Simulation summary

Formula & Symmetry & System & Functional & Remark & Result \\
\hline
scheelite-type calcium molybdate & - & W substitutional on Ca ($\mathrm{W_{Ca}}$), 1 out of 4 & optPBE-vdW & doubtful: the moment doesn't fit the electron count, so bands are partly filled on this k-mesh & net μ$_{spin}$ per cell 1.406 μB; largest on-site spin moment 0.790 μB \\
monoclinic YNiZn$_3$ intermetallic & P2$_1$/m, monoclinic & (100) facet, slab thickness = 12.1 Å & HISS & - & electron work function 3.38 eV \\
triclinic ordered PbTe$_{0.2}$Se$_{0.8}$ & P-1, triclinic & - & HSE06 & - & volume 30.4 Å^3/atom \\
tetragonal ZrIr$_4$Sn$_6$ intermetallic & I-42m, tetragonal & (001) facet, slab thickness = 4.8 Å & PBEsol & - & mean density of states in a window of roughly ±0.2 eV centred on E$_F$ 0.615 states/eV per atom \\